Calculated properties

L12 Pd3V, Lu dopant on a vanadium site, 1/8 substitution by HSEsol => near-Fermi-level density of states (DOS, window half-width ≈ 0.4 eV) 0.459 states/eV per atom, spin polarization around the Fermi energy 44.01 %, total spin moment ms of the cell 11.07 μ_B, maximum atom-resolved spin moment 1.920 μ_B
GdMn2Si2 in I4/mmm by optPBE-vdW => near-Fermi-level density of states (DOS, window half-width ≈ 0.4 eV) 0.657 states/eV per atom, spin polarization around the Fermi energy -6.56 %, maximum atom-resolved spin moment 6.748 μ_B
Te3Ti2 in R-3, neutral Ti vacancy (8-fold site), periodic cell with 30 atoms by GGA-PBEsol => near-Fermi-level density of states (DOS, window half-width ≈ 0.4 eV) 0.682 states/eV per atom
C4GeSi14Sn in Pm by r²SCAN => near-Fermi-level density of states (DOS, window half-width ≈ 0.4 eV) 0.061 states/eV per atom, energy of mixing ΔE_mix (reference states: GeSi7C2 and SnSi7C2, both in space group R3m) -2.038 meV/atom
NbPd2Si2W in P2_1/m by MS-PBEl => near-Fermi-level density of states (DOS, window half-width ≈ 0.4 eV) 0.462 states/eV per atom
Ti4VC2N3 in R3m, Pb substituting for Ti (site 1 of 4), 1 in 16 by r²SCAN+SOC => near-Fermi-level density of states (DOS, window half-width ≈ 0.4 eV) 0.398 states/eV per atom
FeH4Rb2 in I4/mmm by PBEsol+SOC => near-Fermi-level density of states (DOS, window half-width ≈ 0.4 eV) 0.766 states/eV per atom, maximum atom-resolved spin moment 2.021 μ_B, largest absolute orbital contribution to an atom's magnetic moment 0.204 μ_B
TaW3S2Se6 in Pm, Sb substituting for Se (site 5 of 6), 1 in 12 by optB88-vdW => near-Fermi-level density of states (DOS, window half-width ≈ 0.4 eV) 0.473 states/eV per atom
C2HfTi in R3m by TPSS => near-Fermi-level density of states (DOS, window half-width ≈ 0.4 eV) 0.159 states/eV per atom
Sr2MnNi3Ge4 in C222 by r²SCAN => near-Fermi-level density of states (DOS, window half-width ≈ 0.4 eV) 0.550 states/eV per atom, spin polarization around the Fermi energy 3.88 %, maximum atom-resolved spin moment 3.730 μ_B
Mo7W5 in P2/m by vdW-DF-cx => near-Fermi-level density of states (DOS, window half-width ≈ 0.4 eV) 0.589 states/eV per atom
Mn3GeC in R-3m by LDA => near-Fermi-level density of states (DOS, window half-width ≈ 0.4 eV) 0.835 states/eV per atom, spin polarization around the Fermi energy -30.48 %, maximum atom-resolved spin moment 3.404 μ_B
Sc8Se in P-62m, neutral Sc vacancy (13-fold site), periodic cell with 27 atoms by r²SCAN => near-Fermi-level density of states (DOS, window half-width ≈ 0.4 eV) 1.141 states/eV per atom
CaFeIrP2 in I-4m2, S substituting for P, 1 in 10 by HSE06 => near-Fermi-level density of states (DOS, window half-width ≈ 0.4 eV) 0.283 states/eV per atom
Al3Pd in P2_1/m, Cd dopant on an Al site (3-fold site), 5.56% Cd-doped by HSE06 => near-Fermi-level density of states (DOS, window half-width ≈ 0.4 eV) 0.220 states/eV per atom
HfN2W3 in P4mm, O dopant on a N site (next to 4 Hf and 2 W), 1/8 substitution by r²SCAN => near-Fermi-level density of states (DOS, window half-width ≈ 0.4 eV) 0.304 states/eV per atom
AuIr3Y4 in P4/mmm, Ta dopant on an Y site (13-fold site), 25% Ta-doped by HSE06 => near-Fermi-level density of states (DOS, window half-width ≈ 0.4 eV) 0.464 states/eV per atom
Cd3MnS2Se2 in C2/m by r²SCAN => near-Fermi-level density of states (DOS, window half-width ≈ 0.4 eV) 0.088 states/eV per atom, spin polarization around the Fermi energy 84.98 %, maximum atom-resolved spin moment 4.432 μ_B
Ba2Pd4Sb3Sc in P-4m2 by HSE06 => near-Fermi-level density of states (DOS, window half-width ≈ 0.4 eV) 0.427 states/eV per atom
Pt2Si in P-62m by r²SCAN (remark: doubtful) => near-Fermi-level density of states (DOS, window half-width ≈ 0.4 eV) 0.221 states/eV per atom
Nb3W5 in Im-3m, neutral H interstitial, 32-atom cell by HISS => near-Fermi-level density of states (DOS, window half-width ≈ 0.4 eV) 0.399 states/eV per atom
La5OSi3 in P6_3/mcm, F dopant on an O site, 1/4 substitution by mBEEF => near-Fermi-level density of states (DOS, window half-width ≈ 0.4 eV) 0.559 states/eV per atom
ReSe8TaW2 in Pmm2 by HSE06+D3(BJ) (remark: doubtful: the cells may be in different spin or electronic states, so their differences needn't come from the stated change) => near-Fermi-level density of states (DOS, window half-width ≈ 0.4 eV) 0.206 states/eV per atom
Zr2Ta2WC5 in Cm, Ti substituting for Zr (site 2 of 2), 1 in 6 by GGA-PBEsol => near-Fermi-level density of states (DOS, window half-width ≈ 0.4 eV) 0.304 states/eV per atom